DFT results

At the LDA level, neutral H in an interstitial position in Sn₂La₆Te₃S [P1̄] (36-atom supercell) shows an average DOS within approximately ±0.4 eV of the Fermi level of 0.378 states/eV per atom. According to r2SCAN+SOC, a neutral B interstitial in W3RhB3 [Cmcm] (42-atom cell, from the pure elements) (remark: doubtful: it includes the strain energy of another functional's geometry) has an E_form of 3.4 eV. According to DD-r2SCANH, neutral antisite S on the Te sublattice (next to 3 Bi) in Ge₂Bi₂STe₄ [R3m] (36-atom supercell) has a calculated maximum gap around the Fermi energy of 0.786 eV and a calculated energy gap between occupied and unoccupied states of 0.786 eV. According to PBEsol, Ru₁₂NbTa₃ [Im3̄m] has a mean atomic volume of 14 Å3/atom. According to HSE12s, a substitutional As impurity at the S site in NpOS [P4/nmm] (substitution level 1/8) has a total magnetization of the cell of 23.03 μB and a largest local spin magnetic moment μ_spin of 2.812 μB. At the PBEsol level, ScY₃Ge₈ [C222] shows a mean atomic volume of 21 Å3/atom. According to GW (G0W0@r2SCAN), a neutral Si interstitial in Ge3Si3N8 [P-6] (28-atom cell) has a calculated maximum gap around the Fermi energy of 2.866 eV and a calculated energy gap between occupied and unoccupied states of 1.466 eV. At the HISS level, the (100) surface of Ti4FeNi [Cmmm] (8.4 Å film) shows a calculated bandgap of 0.0 eV. At the r2SCAN+D3(BJ)-ATM+SOC level, the (100) surface of PtB [I4/mmm] (9.5 Å film) shows a work function of 5.2 eV. According to r2SCAN, TcK₂F₆ [P3̄] has an a-axis lattice constant of 5.755 Å and a cell parameter along the c axis of 4.556 Å. At the PBEsol level, Cu4In4Te3SeS4 [P1] shows a mass per unit volume of 5.593 g cm⁻³, a mean distance to the closest neighbouring atom of 2.389 Å, an a-axis lattice constant of 7.053 Å, a unit-cell edge length b of 7.059 Å, a cell parameter along the c axis of 8.219 Å and an average nearest-neighbor distance around Se (CN = 4) of 2.553 Å. At the HSE06 level, GaFe₅ [C2/m] shows an average DOS within approximately ±0.2 eV of the Fermi level of 0.347 states/eV per atom, a spin polarization near EF of -36.63 % and a largest local spin magnetic moment μ_spin of 2.998 μB. At the PBEsol level, the WPdP₂(101̄0) surface [P6₃/mmc] (11.8 Å thick layer) shows an average DOS within approximately ±0.2 eV of the Fermi level of 0.421 states/eV per atom. At the PBEsol level, Ta substituting for U in UMoB4 [Cmmm] (1 in 4) shows an a-axis lattice constant of 7.275 Å, a unit-cell edge length b of 9.278 Å, a cell parameter along the c axis of 3.538 Å, a ⟨d⟩ from the doped site to its 18 NNs of 2.751 Å and a lattice volume change on a per-atom basis of -2.412 %. At the Stillinger-Weber (force field) level, Zn₄CdS₃Te₂ [Imm2] (remark: without LO-TO splitting) shows a highest phonon wavenumber at q = 0 (without LO–TO splitting) of 436 cm^-1. According to HSE06, Cu substituting for Au in Mg2AuGa2 [C2/m] (1 in 6) (remark: doubtful: it includes the strain energy of another functional's geometry) has a substitutional energy of 0.8 eV.